First-principles data

O on N's site in a stack of orthorhombic Hf0.5Zr0.5O2 between TiN(111) electrodes with 5.6 more O per nm², 1.1 Å inside the electrode from interface 1, at a site bonded to 6 Ti, 6.3×10¹³ per cm² by LAK (remark: one site in one model; the oxide holds a little charge at the Fermi level; only its sign was checked against measurements) → change in the barrier to electrons at the gate electrode (positive when the effective work function goes up) 0.00 eV
InGaZnO4 (P2/m), Mn on Ga's site, Ga and Zn ordered in rows, charge +2, spin 1, about Cs symmetry, nucleus: O with 1 Mn at 1.82 Å and 3 In at 2.27 to 2.34 Å, 1.82 Å from the atom with the most spin by DFT-HSE06 → ¹⁷O A$_{iso}$ -1.02 MHz, A$_{dip}$(¹⁷O) (A∥ = A$_{iso}$ + 2A_dip) 4.85 MHz, ¹⁷O NQCC -4.71 MHz, EFG asymmetry parameter η 0.02, integrated spin magnetization in the atom's Voronoi volume 0.011 electrons, PAW-sphere p spin population of the atom -0.002 electrons
the aqueous cleavage of the Si-Si bond of SiH2F-SiH3 (a cluster model of silicon) by water, 3 further explicit waters, in pure water, associative path by LC-ωPBE-D3(BJ)/SMD//B3LYP-D4 (remark: this method missed its lab check) → ΔG of the reactant complex vs. separated reactants (25 °C) 16.7 kJ mol⁻¹, Gibbs energy change from the separated reactants to the first intermediate (adduct) at 25 °C 64.1 kJ mol⁻¹, ΔG(IM2) relative to isolated reactants (bond cleaved, new group on central atom, T = 25 °C) 93.6 kJ mol⁻¹, Gibbs energy ΔG of transition state 3 (involving 3 hydrogen transfers) at 25 °C referenced to the reactants at infinite separation 93.8 kJ mol⁻¹, G(product complex) − G(separated reactants) at 25 °C -83.0 kJ mol⁻¹
TaN(100) (cubic, clean, distorted), surface Ta atom (bonded to 5 N, and to O of the adsorbate; 0.6 Å below the adsorbate-free surface's top heavy atom) beside intact adsorbed EtOH, surface coverage 0.65 nm⁻² by PBEsol ΔSCF on r²SCAN+rVV10 geometries (remark: its lab check passed, but had no case like this; the thin slab distorts; the surface is metastable, as it has a lower form; the slab is probably too thin, so it may be 0.4 eV off; its calibration, in a metal, may not carry over) → Ta 4f7/2 binding energy (referenced to the Fermi level, calibrated to one measured line) 23.79 eV
solid Rh(C8H12)(C9H7) (C8H12 has SMILES CC1=C(C)C(C)=C1C, C9H7 has SMILES c1cc[c-]2cccc2c1), molecular crystal, space group P21, 2 formula units per primitive cell, hypothetical packing copied from the Co analogue by r²SCAN+rVV10//rev-vdW-DF2 (remark: the same calculation in rev-vdW-DF2 missed its lab check on differences between like compounds; melting and decomposition are ignored) → base-10 logarithm of the vapor pressure in Pa at 25 °C -1.3, base-10 logarithm of the vapor pressure in Pa at 75 °C 1.3, base-10 logarithm of the vapor pressure in Pa at 125 °C 3.2, solid–vapour equilibrium temperature at 1 Torr 369 K
ferroelectric lithium niobate (R3c, No. 161), Mo replacing Li by DFT-r2SCAN (remark: the spin is unsure) → μ_Mo in the PAW sphere at defect charge state q = +4 0.80 μB, μ_Mo in the PAW sphere at defect charge state q = +3 1.57 μB, μ_Mo in the PAW sphere at defect charge state q = +2 2.26 μB, μ_Mo in the PAW sphere at defect charge state q = +1 1.72 μB
O vacancy near the interface of monoclinic ZrO$_{2}$(001) on amorphous SiO$_{2}$, 1.5 Å into monoclinic ZrO$_{2}$ from interface 1, site bonded to 3 Zr by TASK (remark: one site in one model; includes a wider rearrangement of the stack; the same calculation in HSE06 missed its lab check) → E(+2/+1) − E$_{v}$, m-ZrO$_{2}$ 2.80 eV
surface reaction NH$_{3}$(ad) → NH$_{2}$(ad) + H(ad) on ethylbenzene-modified Mo(110) (1.1 molecules nm⁻²), 1.75 nm² cell, PhEt: ethylbenzene by harmonic transition-state theory on optB88-vdW//rev-vdW-DF2 (remark: the same calculation in rev-vdW-DF2 missed its lab check on clean surfaces' barriers) → log10 k$_{f}$(200 °C) in s⁻¹ 5.2, log10 k$_{f}$(300 °C) in s⁻¹ 6.4, log10 k$_{f}$(400 °C) in s⁻¹ 7.3, log10 of the reverse reaction rate per site in s⁻¹ at unit coverages and 300 °C -1.2
bare W(110), ordered monolayer of the phosphonic acid C4H11O3P (R-PO(OH)2 → RPO3H* + ½ H2, R = butyl), 4.72 molecules per nm², 1 per cell by rev-vdW-DF2 (remark: this kind of calculation missed its lab check; such tilts were far too large) → angle between the chain axis and the surface normal 39 degrees
bare Ru(0001) surface, reaction HfCl4 → HfCl3* + Cl* at a full inhibitor layer of 3-hexyne (bound by hexyne → C6H9* + ½ H2; 3.2 per nm²), 1.57 nm² surface unit cell by optB88-vdW//r²SCAN+rVV10 (remark: not checked against measurements) → reaction energy before product desorption, relative to the separated reactants 0.21 eV
gaseous TiCpMe3⁻, doublet, anion of: (cyclopentadienyl)trimethyltitanium by ωB97X-D3(BJ) → ZPVE 5.058 eV
aqueous-phase water attack on the H-rich nitride or polysilazane model cluster SiH$_{2}$(NH$_{2}$)-NHSiH$_{3}$ with rupture of the Si–N bond, associative pathway in pure water, 3 extra explicit H2O by ωB97M-V/SMD//B3LYP-D4 (remark: this method missed its lab check) → electronic energy of INT3 (adduct) relative to the separated reactants -50.6 kJ mol⁻¹, E$_{el}$(product complex) − E$_{el}$(separated reactants) -92.9 kJ mol⁻¹
monoclinic HfO2 (P21/c), interstitial Fe, charge 0, spin 1, about C1 symmetry, nucleus: Hf with 7 O at 2.09 to 2.25 Å and 1 Fe at 2.62 Å, 2.62 Å from the atom with the most spin by DFT-HSE06 → integrated spin magnetization in the atom's Voronoi volume -0.079 electrons, site-projected net spin of s character (PAW sphere) -0.001 electrons, PAW-sphere p spin population of the atom -0.002 electrons, d-projected spin magnetization within the atom's PAW sphere -0.069 electrons
CH$_{3}$CH + O → CH$_{2}$CH + OH reaction with all species adsorbed on Ni(111) by optB88-vdW//rev-vdW-DF2 (remark: the same calculation in rev-vdW-DF2 missed its lab check) → E$_{TS}$ − E$_{IS}$, with the reactants adsorbed separately as the initial state 1.32 eV
amorphous In-Ga-Zn oxide (In:Ga:Zn = 10:1:1), In atom (bonded to 6 O at 2.08 to 2.40 Å), defect-free, quenched sample 2 by LAK on r²SCAN geometries (remark: such values missed their lab check, which had only other elements; a learned potential made the glass; the sign means little, as η is near 1) → ¹¹⁵In quadrupole coupling C_Q (eQV_zz/h) -260 MHz
L12 trinickel silicide by TASK (remark: not checked against measurements) → Sharvin conductance per unit area through the (001) plane 0.267 ×10¹⁵ S/m², Sharvin conductance per unit area through the (110) plane 0.299 ×10¹⁵ S/m², Sharvin conductance per unit area through the (111) plane 0.302 ×10¹⁵ S/m², orientation-averaged ballistic conductance per unit area 0.293 ×10¹⁵ S/m²